| crystal | space group | case | method | remark | formation energy [eV] |
|---|---|---|---|---|---|
| CSi5N8 | I-4 | neutral Si vacancy (site 2 of 2), 56-atom cell, from the pure elements | DFT (PBE) | doubtful: it includes the strain energy of another functional's geometry | 9.4 |
| PbGe | F-43m | neutral lead on the germanium site, 32-atom supercell, Pb-rich conditions | DFT (PBE) | - | 0.6 |
| hexagonal titanium diboride | - | neutral nitrogen interstitial defect, 24-atom supercell, Ti-rich conditions | DFT (PBE) | - | 4.7 |
| SiC7 | P-42m | neutral silicon-site vacancy, (001) biaxial strain ε = +0.8%, 32-atom cell, C-rich limit | DFT (PBE) | - | 7.8 |
| TaWMoP3 | P3m1 | neutral oxygen interstitial defect, 24-atom supercell, referenced to the pure elements | DFT (PBE) | doubtful: it includes the strain energy of another functional's geometry | 2.1 |
| PZT 50/50 | Cm | neutral lead-site vacancy (site 1 of 2), 30-atom supercell, referenced to the pure elements | SevenNet-l3i5+D3(BJ) (machine-learned potential) | - | 4.0 |
| ordered Zr0.5Ti0.5N | R-3m | neutral titanium-site vacancy, 32-atom supercell, referenced to the pure elements | DFT (PBEsol) | - | 4.0 |
| InGa2AlO6 | R3 | neutral gallium on the indium site, 40-atom supercell, referenced to the pure elements | LAK | doubtful: it includes the strain energy of another functional's geometry | -0.6 |